Cu-doped Σ9 (221)[11̄0] symmetric tilt grain boundary of fcc Ir (most favorable segregation site, 1 solute per 0.89 nm²) was studied in r2SCAN, where its solute-to-nearest-Ir distance for the Cu solute equals 2.53 Å, its net Bader charge of the Cu solute equals 0.37 e and its Voronoi polyhedral volume of the Cu solute atom equals 15.3 Å^3.

Within r2SCAN, Cu segregant at the Ti-terminated Ir(111)/TiN(111) coincidence interface (lowest-energy site, one solute atom per 1.02 nm², 16:13 surface unit cell match, twist angle 13.9°, TiN strain 0.8% and 0.8%) (remark: an idealized interface, with no sites tried inside the TiN) is found to have a solute-to-nearest-Ir distance for the Cu solute of 2.63 Å, a net Bader charge of the Cu solute of 0.37 e, a Hirshfeld-partitioned magnetic moment of solute Cu of 0.00 μB and a Voronoi polyhedral volume of the Cu solute atom of 13.9 Å^3.